DFT results

| compound | space group | case | experiment | functional | remark | result |
|---|---|---|---|---|---|---|
| monoclinic Bi4S3Se3 | Pm | Bi-site Pb (site 7 of 8), 1/16 substitution | - | rVV10 | - | unit-cell edge length a 11.44 Å; b-axis length 4.130 Å; unit cell dimension c 11.79 Å; average bond length at the dopant site (7 nearest neighbors) 3.095 Å; change in average atomic volume 0.199 % |
| orthorhombic AlInPAs | Pmm2 | - | - | GGA-PBEsol | - | unit-cell edge length a 4.064 Å; b-axis length 4.090 Å; unit cell dimension c 5.771 Å |
| SnZnSSe | R3m | - | - | rev-vdW-DF2 | - | unit-cell edge length a 3.892 Å; unit cell dimension c 23.87 Å; ρ_calc 4.694 g/cm^3; avg. NN distance r_NN 2.505 Å; mean interlayer d-spacing 7.956 Å |
| tetragonal NbHfCN | P4/mmm | C-site P, P doping level: 25% | - | GGA-PBE | - | unit-cell edge length a 3.242 Å; unit cell dimension c 4.659 Å; average bond length at the dopant site (6 nearest neighbors) 2.474 Å; change in average atomic volume 6.382 % |
| tetragonal SnSi2Ge3 | I-4m2 | - | - | GGA-PBEsol | - | unit-cell edge length a 4.047 Å; unit cell dimension c 17.28 Å; ρ_calc 4.610 g/cm^3; avg. NN distance r_NN 2.456 Å; average bond length from Sn to its 4 closest atoms 2.592 Å |
| L10 NiCu | P4/mmm | - | - | GGA-PBEsol | - | unit-cell edge length a 2.464 Å; unit cell dimension c 3.538 Å; ρ_calc 9.447 g/cm^3; avg. NN distance r_NN 2.464 Å; shortest interatomic distance 2.464 Å |
| monoclinic Co2GeSi | P21 | - | - | GGA-PBEsol | - | unit-cell edge length a 4.485 Å; b-axis length 4.486 Å; unit cell dimension c 4.496 Å; ρ_calc 8.026 g/cm^3; avg. NN distance r_NN 2.327 Å; conventional unit-cell parameter β 90.54 degrees |
| YSc2AlN4 | C2 | Ge substituting for Al (site 2 of 2), 16.7% Ge | - | GGA-PBEsol | doubtful: the cells may differ in a second way, such as a distortion that only some of them made, so their differences needn't come from the stated change | unit-cell edge length a 6.310 Å; b-axis length 12.62 Å; unit cell dimension c 5.558 Å; change in average atomic volume 0.263 % |
| Zr2SSe3 | P3m1 | - | - | rev-vdW-DF2 | - | unit-cell edge length a 3.745 Å; unit cell dimension c 12.11 Å |
| trigonal Zr2HfS6 | P-3m1 | Hf-site Bi, 1/4 substitution | - | r2SCAN+D3(BJ) | - | unit-cell edge length a 3.680 Å; unit cell dimension c 17.56 Å; average bond length at the dopant site (6 nearest neighbors) 2.677 Å; change in average atomic volume 1.617 % |
| monoclinic SnGe2N4 | P21/m | - | - | r²SCAN | - | unit-cell edge length a 8.271 Å; b-axis length 3.191 Å; unit cell dimension c 8.346 Å |
| zinc blende ZnS | - | S-site N, 1/16 substitution | - | r²SCAN | - | unit-cell edge length a 5.330 Å; average bond length at the dopant site (4 nearest neighbors) 1.954 Å; change in average atomic volume -3.268 % |
| cubic EuB6 | Pm-3m | Eu-site Sr, 1/4 substitution | - | GGA-PBEsol | - | unit-cell edge length a 4.140 Å; average bond length at the dopant site (24 nearest neighbors) 3.044 Å; change in average atomic volume 0.866 % |
| rhombohedral AlIn4As5 | R3m | As-site Si (site 3 of 5), Si doping level: 6.67% | - | GGA-PBEsol | - | unit-cell edge length a 4.239 Å; unit cell dimension c 52.02 Å; average bond length at the dopant site (4 nearest neighbors) 2.552 Å; change in average atomic volume -0.449 % |
| monoclinic SnHfO4 | Cm | - | - | GGA-PBEsol | - | unit-cell edge length a 13.02 Å; b-axis length 3.971 Å; unit cell dimension c 6.941 Å |
| pyrite-type OsSe2 | - | - | a = 5.94 Å (C2 (pyrite type), diffraction) | GGA-PBEsol | - | unit-cell edge length a 5.943 Å |
| Zn2GeSiN4 | Pc | S substituting for N (site 3 of 4), 12.5% S | - | GGA-PBEsol | - | unit-cell edge length a 5.224 Å; b-axis length 6.575 Å; unit cell dimension c 5.478 Å; average bond length at the dopant site (4 nearest neighbors) 2.312 Å; change in average atomic volume 8.989 % |
| B1 HfC | - | Hf-site Ti, 1/16 substitution | - | r²SCAN | - | unit-cell edge length a 4.618 Å; average bond length at the dopant site (6 nearest neighbors) 2.276 Å; change in average atomic volume -1.015 % |
| molysite (FeCl3) | R-3 | - | a = 6.065, c = 17.42 Å (molysite), density 2.898 g/cm³ (298 K) | rVV10 | not the ground state | unit-cell edge length a 6.112 Å; unit cell dimension c 17.21 Å; ρ_calc 2.902 g/cm^3; avg. NN distance r_NN 2.410 Å; mean interlayer d-spacing 5.737 Å |
| monoclinic NbTaO5 | Pm | O-site N (next to 2 Ta), 1/20 substitution | - | DFT-LDA | - | unit-cell edge length a 3.816 Å; b-axis length 3.826 Å; unit cell dimension c 6.821 Å; average bond length at the dopant site (2 nearest neighbors) 1.974 Å; change in average atomic volume -0.336 % |
| TiNbC2 | R-3m | - | - | r²SCAN | - | unit-cell edge length a 3.120 Å; unit cell dimension c 15.26 Å |
| MgZn3O4 | P3m1 | Fe substituting for Zn (site 1 of 3), 1 in 12 | - | GGA-PBE | - | unit-cell edge length a 3.295 Å; unit cell dimension c 10.54 Å; average bond length at the dopant site (4 nearest neighbors) 1.981 Å; change in average atomic volume 0.347 % |
| stage-2 lithiated graphite (LiC12) | - | - | a = 4.288, c = 7.066 Å | PBE+D3(BJ) | - | unit-cell edge length a 4.286 Å; unit cell dimension c 6.961 Å; ρ_calc 2.266 g/cm^3; avg. NN distance r_NN 1.498 Å; mean interlayer d-spacing 6.961 Å |
| tetragonal NiCo2Si6 | I4/mmm | - | - | GGA-PBEsol | - | unit-cell edge length a 3.766 Å; unit cell dimension c 15.97 Å; ρ_calc 5.059 g/cm^3; avg. NN distance r_NN 2.293 Å; shortest interatomic distance 2.281 Å |